First-principles data

According to HSE06, CuAg3 [P4/nmm] has a density of states within about 0.4 eV of the Fermi level of 0.257 states/eV per atom. At the LDA level, a (100)-oriented slab of Al2VTi (about 8 Å thick ({110} on the underlying tetragonal axes), with Tl for the outermost Al) (remark: doubtful) shows a largest spin moment on one atom of 0.001 μB. At the HSE06 level, a (001)-oriented slab of NbRhO4 (about 13 Å thick (on the ordered crystal's own axes)) shows an ionization energy of 6.9 eV. According to PET-MAD-S 1.6 (machine-learned potential), Au5Cu3 [Amm2] has a bulk modulus of 132 GPa. According to PBEsol, the neutral O interstitial in phosphorus pentabromide [Pbcm] (48-atom cell, Br-rich) has a defect formation energy of 1.0 eV. According to r²SCAN+rVV10, the (010) surface of Ta2NiGe [P21/m] (3.6 Å film) has a density of states within about 0.2 eV of the Fermi level of 0.767 states/eV per atom. According to PBEsol, a (1 1 0)-oriented zinc telluride surface (4.3 Å film) has a calculated band gap of 2.3 eV. In experiments on bulk ZnTe (cubic, F-43m), the band gap is 2.26 eV (300 K). At the MACE-MPA-0 (machine-learned potential) level, K2CdCl4 [C2/m] shows a bulk modulus of 14 GPa.